a 3-atom Pt cluster on bare NiAl(110), lowest flat-lying form | r2SCAN+rVV10 | shortest Pt-Pt distance within the cluster: 2.64 Å | shortest distance to a surface Al atom: 2.37 Å | net Bader charge on the cluster: -3.19 e | net Hirshfeld spin moment on the cluster: 0.0 μB | adhesion energy against the free cluster frozen in this shape (positive if bound): 12.24 eV
adsorbed 3-atom Pt cluster on hydroxylated monoclinic-phase HfO2(-111) carrying 2.3 terminal and 2.3 bridging OH per nm², lowest flat-lying form | r2SCAN+rVV10 | shortest Pt-Pt distance within the cluster: 2.48 Å | shortest distance to a surface O atom: 2.09 Å | net Bader charge on the cluster: -0.17 e | net Hirshfeld spin moment on the cluster: 0.0 μB | adhesion energy against the free cluster frozen in this shape (positive if bound): 4.71 eV